Computed values

thermal ALD of NiSi on Ni/Si-terminated NiSi(010) (axes b < a < c) from Ni(Me-amd)2, then Si3H8, doses: 10 Pa for 2 s then 100 Pa for 10 s, with 5 s purges, Me-amd: N,N'-dimethylacetamidinate by a mean-field microkinetic model on RPBE//rev-vdW-DF2 (worse than guessing on published processes) (remark: this model missed its lab check; may include a sideways shift of the top layer, which this method favours; growth from the precursor alone may be false; the precursor already loosens a ligand as it lands; the model has no sink for the precursor's carbon, so any that stays limits growth; saturation is unsure, as dense layers rebuild the surface; no growth of NiSi, with solid C favoured; that may be false, as this functional puts deposition too far uphill) -> net GPC (Ni, 100 °C) 0.0071 atoms/nm², net GPC (Si, 100 °C) 0.00 atoms/nm²
thermal ALD of Ni on Ni(111) from Ni[CH3C(NCH3)2]2, then O$_{2}$, doses: 10 Pa for 2 s then 100 Pa for 10 s, with 5 s purges, Me-amd: N,N'-dimethylacetamidinate by a mean-field microkinetic model on optB88-vdW//rev-vdW-DF2 (worse than guessing on published processes) (remark: this model missed its lab check; the growth of metal is probably false, as such processes give oxides; the model has no sink for the precursor's carbon, so any that stays limits growth; saturation is unsure, as dense layers rebuild the surface; no growth of Ni, with solid NiO favoured; that may be false, as this functional puts deposition too far uphill) -> net GPC (Ni, 100 °C) 0.00 atoms/nm²